First-principles data

PBE0-D3(BJ)/SMD//B3LYP-D4 predicts that the HF-assisted Si(NH2)3-NH2 + H2O reaction (aqueous Si–N cleavage, silicon nitride cluster model) (explicit solvation by 3 further H2O, 1 mol dm⁻³ etchant, by an associative mechanism) (remark: this method missed its lab check; the change with temperature is unreliable; ωB97M-V's Si-N barriers are far below those from measured etch rates) has a log10 k (Eyring, per bond, k in s⁻¹, 80 °C, 1 M etchant) of 3.4. rev-vdW-DF2 gives the surface reaction CHCHCHCHCHCC* + O* ⟶ CCHCHCHCHCC* + OH* on the Mo(110) slab (remark: not checked against measurements) a surface reaction energy ΔE, each adsorbate in its own cell of 0.78 eV. CCSD(T)//ωB97X-D3(BJ) predicts that the OH⁺ + Si(OH)2 + 2e⁻ fragmentation channel of gas-phase Si(OH)3 under electron impact (remark: not checked against measurements) has a 0 K thermochemical threshold energy of 16.31 eV. HSE06 hybrid DFT predicts that Dy-doped monoclinic Hf0.5Zr0.5O2 (P21/c) with Dy on 18.8% of cation sites and charge-compensating vacancies on 4.69% of O sites (fully relaxed Hf13Zr13Dy6O61 supercell, one special quasi-random structure) (remark: not checked against measurements) has a min(a_pc, b_pc, c_pc) of 5.211 Å, a pseudocubic lattice parameter b_pc, with a_pc ≤ b_pc ≤ c_pc of 5.222 Å and a pseudocubic long-axis length of 5.352 Å. r2SCAN+rVV10//rev-vdW-DF2 gives H abstraction from CH3OH* by Me-amd* yielding CH3O* and HMe-amd* on the (10-15) surface of ruthenium (HMe-amd: N,N'-dimethylacetamidine, Me-amd: N,N'-dimethylacetamidinate) (remark: the same calculation in rev-vdW-DF2 missed its lab check; no saddle, as the path falls straight to the products) an activation energy along the proposed path, from separately adsorbed reactants of 0.44 eV. harmonic transition-state theory on RPBE//rev-vdW-DF2 gives the reaction IrH(PF3)4* → Ir(PF3)4* + H* on Si-terminated IrSi(011) (axes b < a < c) (remark: the barrier may be too low, as DFT didn't follow the whole path; the reactant is unbound in this method, so this means little) a log10 k_f(200 °C) in s⁻¹ of 7.7, a log10 k_f(300 °C) in s⁻¹ of 8.6 and a log10 k_f(400 °C) in s⁻¹ of 9.2. r2SCAN meta-GGA predicts that a Zn atom (bonded to 4 O; 2.46 Å from the defect) at interstitial H (charge -1; as a hydroxyl; nearest metals Zn at 2.4 Å, Zn at 2.4 Å, Zn at 2.5 Å, Zn at 2.5 Å and Ga at 2.6 Å) in low-density amorphous InGaZnO4 (4.75 g/cm³) (remark: such values missed their lab check; a learned potential made the glass; it may ionize in a larger cell; metals trap two of the electrons, and in HSE06 such forms are almost never as stable as charge +1) has a zinc-67 quadrupolar coupling C_Q of -24.7 MHz and an asymmetry parameter η of the electric field gradient tensor of 0.88. r2SCAN+rVV10 gives the reaction C5HF6O2* + H2 → Hhfac + H* at a full inhibitor layer of hexafluoroacetylacetone (enol) (bound by Hhfac + NH2* → C5HO2F6* + NH3; 1.7 per nm²) on non-crystalline Si3N4 with 4.3 surface NH2 and 4.3 surface NH per square nanometer (slab cell with a surface area of 1.16 nm²) (remark: its edge-sharing tetrahedra may be unusually reactive; one patch of a glass that a learned potential made; the slab has a lower form) an interatomic distance across the newly formed H–Si bond in the relaxed product of 1.47 Å. r2SCAN-D4//ωB97X-D3(BJ) predicts that the gas-phase dissociative electron attachment e⁻ + SiCl3(OPh) → SiCl2(OPh) + Cl⁻ (remark: not checked against measurements) has a 0 K thermochemical threshold energy of 1.10 eV. r2SCAN meta-GGA gives a near-interface Si dangling bond with three C back-bonds at SiO2/4H-SiC(1-100) (0.2 Å into the 4H-SiC from interface 1, total charge 0, reaction: Si• + H2 → Si-H + H) (remark: one path at one site in one model; the end was held apart, and is no minimum; a doubtful saddle; no saddle lies above both ends; only H's modes are counted; the same calculation in HSE06 missed its lab check) a zero-point vibrational energy (ZPVE) correction to the forward barrier height, with H of -0.060 eV, a zero-point energy contribution to the forward reaction barrier for deuterium of -0.043 eV, a zero-point vibrational energy correction to the reverse activation barrier, ordinary hydrogen (¹H) of 0.000 eV, a ZPVE correction to the reverse reaction barrier with D of 0.000 eV, a ZPE correction to ΔE_rxn with ordinary hydrogen (protium) of -0.060 eV and a change in reaction energy due to zero-point energy, deuterated of -0.043 eV. r2SCAN on r2SCAN+rVV10 geometries predicts that a free-standing Hf0.5Zr0.5O2 slab (parent phase: polar orthorhombic Pca21, orientation: (001), cation layers: 6) (polar axis along c, alternating Hf/Zr layers, substitution of 2 F for one O, 1 per face per 26 Å² cell, face polarity labels taken from the as-cut slab) (remark: not checked against measurements; the film left that phase as it relaxed, and what it became depends on the search; rough, as the bare film leaves this phase) has a reaction energy relative to the bare film per O replaced by 2 F, consuming HF and releasing H2O (negative if favorable) of -2.703 eV. ωB97M-V//ωB97X-D3(BJ) gives the gas-phase oxidative addition CuCp + Si2H6 → Cu(SiH3)2Cp (remark: this method missed its lab check on transition metals' reaction enthalpies; the bond is only partly broken in the product) an enthalpy of reaction at 298 K of -108.1 kJ mol⁻¹, a molar Gibbs energy change on reaction at 100 °C and a pressure of 1 bar of -56.2 kJ mol⁻¹, a molar Gibbs energy change on reaction at 200 °C and a pressure of 1 bar of -41.4 kJ mol⁻¹, a molar Gibbs energy change on reaction at 300 °C and a pressure of 1 bar of -26.6 kJ mol⁻¹ and a molar Gibbs energy change on reaction at 400 °C and a pressure of 1 bar of -11.8 kJ mol⁻¹. rev-vdW-DF2 gives an adlayer of chd on Ir(111) (1.61 nm² cell, chd: 1,3-cyclohexadiene) (remark: at best metastable in rev-vdW-DF2; a forced packing, past saturation) a work function at an adsorbate density of 4.3 nm⁻² of 3.82 eV, a Bader net charge per adsorbed species (mean) at 4.3/nm² of -0.21 e, a work function at an adsorbate density of 5.6 nm⁻² of 3.82 eV and a Bader net charge per adsorbed species (mean) at 5.6/nm² of -0.23 e. r2SCAN meta-GGA predicts that an interstitial Ru in phosphosilicate glass, one P to every eight Si (energetically preferred site of each cell, arithmetic mean over cells) (remark: not checked against measurements; the glass is a bond-switching model) has a (+2/+1) charge transition level above the VBM of 1.69 eV, a (+1/0) charge transition level above the VBM of 2.89 eV and a (0/-1) charge transition level above the VBM of 4.05 eV. r2SCAN+rVV10 predicts that Ni-doped polar orthorhombic ZrO2 (Pca2₁) with Ni on 6.25% of cation sites and charge-compensating vacancies on 3.12% of O sites (cell and ions relaxed to zero stress, single Zr30Ni2O62 SQS cell, single-domain state, 1 along the long axis, 3 along P measured from the fluorite phase) has an electronic (clamped-ion) part of the piezoelectric coefficient e33 of 0.54 C/m², an e33^int of -1.33 C/m² and a frozen-ion elastic constant C33 of 424 GPa. ωB97X-D3(BJ) gives gaseous AlMe3(py) (name: trimethyl(pyridine)aluminium) a Hirshfeld charge q(Al) of 0.42 e, a Hirshfeld charge on each CH3 ligand of -0.25 e and a Hirshfeld charge on the pyridine ligand of 0.33 e. ωB97M-V//r2SCAN+rVV10 gives PCl3 adsorbed on amorphous SiO2 with 4.1 OH per nm² (1.45 nm² cell) (remark: not checked against measurements; one patch of a glass that a learned potential made; the slab has a lower form) an adsorption energy of the intact molecule, negative when bound of -0.67 eV. RPBE-D3(0) on r2SCAN+rVV10 geometries gives one S atom on free-standing monolayer h-BN with a divacancy (remark: r2SCAN+rVV10 missed the one such barrier measured; bonds of the sheet break open; the top is no saddle, but the path's highest minimum; partly strain, at r2SCAN+rVV10's lattice constant) an energy at the translocation transition state referenced to the gas-phase atom of -5.89 eV and an energy relative to an adatom on the pristine sheet (at the transition state for passing through) of -5.17 eV. r2SCAN+rVV10 gives rutile TiO2 with 1 Mg for Ti and 1 W for Ti in 8 formula units (lowest arrangement found, stress-free, space group P1, the ideal rutile cell's axes a ≤ b) (remark: not checked against measurements) a unit-cell dimension a of 4.611 Å, a unit cell parameter b of 4.611 Å, a c lattice parameter of 2.974 Å, a cell volume divided by the number of formula units of 31.61 Å^3 and a largest cell-angle deviation Δθ_max from 90° of 0.3 °. harmonic transition-state theory on optB88-vdW//rev-vdW-DF2 gives the reaction CH3CH(CH3)NC(CH3)NC(CH2)CH3* → CH3CH(CH3)NC(CH3)N* + CH3CCH2* on Al-terminated θ-CuAl2(001) (remark: the same calculation in rev-vdW-DF2 missed its lab check on barriers) a log10 k_f(200 °C) in s⁻¹ of 4.6, a log10 k_f(300 °C) in s⁻¹ of 6.3, a log10 k_f(400 °C) in s⁻¹ of 7.4 and a log10(k_rev/s⁻¹) at 300 °C, per site at unit coverages of -5.5. r2SCAN+rVV10//rev-vdW-DF2 gives the reaction Ta(CH3O)5(g) + 2 SiH2Cl2(g) → TaSi2(s) + 5 CO(g) + 15/2 H2(g) + 4 HCl(g) (remark: this method missed its lab check, putting depositions too far uphill) an electronic energy of reaction of 14.46 eV, a free energy of reaction, ΔG_r, at 200 °C and a partial pressure of 1 bar for each gas of 4.30 eV, a free energy of reaction, ΔG_r, at 300 °C and a partial pressure of 1 bar for each gas of 2.58 eV and a free energy of reaction, ΔG_r, at 400 °C and a partial pressure of 1 bar for each gas of 0.86 eV. r2SCAN meta-GGA predicts that an In atom (bonded to 6 O at 2.12 to 2.28 Å) (the higher in coupling of 2 such) in In-Ga-O in the amorphous phase (In:Ga at. ratio 2:1) (quenched structure 1, no defects) (remark: such values missed their lab check, which had only other elements; a learned potential made the glass) has an indium-115 quadrupolar coupling C_Q of 138 MHz and an asymmetry parameter η of the electric field gradient tensor of 0.76. r2SCAN ΔSCF on r2SCAN+rVV10 geometries predicts that a Si atom (in C3H9Si; bonded to 3 C, and to O of the surface) of the adsorbed product of the step O-H* + SiMe3(NMe2) → O-SiMe3* + HNMe2 on hydroxylated (111)-oriented slab of bixbyite In2O3 with 3.4 bridged OH groups per nm² (adsorbed at an areal density of 0.56/nm²) (remark: not checked against measurements; the product may have lower forms) has a Si 2p3/2 core-level shift (CLS) referenced to Si with one N and 3 C neighbors in the free SiMe3(NMe2) molecule of -0.98 eV, an initial-state part of the Si 2p3/2 shift (relative to Si bonded to N and 3 C in gaseous SiMe3(NMe2)) of -0.05 eV and a final-state (screening) part of the Si 2p3/2 shift (relative to Si bonded to N and 3 C in gaseous SiMe3(NMe2)) of -0.93 eV. PBE0-D3(BJ)//ωB97X-D3(BJ) predicts that the gas-phase dissociative electron attachment e⁻ + SiHMe(OEt) → SiHMe + OEt⁻ (remark: not checked against measurements) has a 0 K thermochemical threshold energy of 2.28 eV.